formula & space group & case & theory & remark & result \\
\hline
BaPbHf2O6 & P4/mmm & - & PBEsol & without LO-TO splitting & highest phonon wavenumber at q = 0 (without LO–TO splitting) 762 cm⁻¹ \\
TaS$_{2}$ (tantalum(IV) sulfide) & - & freestanding sheet & PBEsol & - & mean density of states in a window of roughly ±0.4 eV centred on E$_{F}$ 0.428 states/eV per atom; highest Γ-point phonon frequency of the simulation cell 375.8 cm⁻¹ \\